Computed values

Ga at the fcc Cu Σ9 (221)[1-10] symmetric tilt GB, Cu substitutional site, 1.6 Å off the boundary plane, 1 solute/0.77 nm² / DFT-r2SCAN (remark: this method missed its lab check) / dopant or impurity segregation energy, bulk Cu substitutional site as zero (negative if trapped) -0.08 eV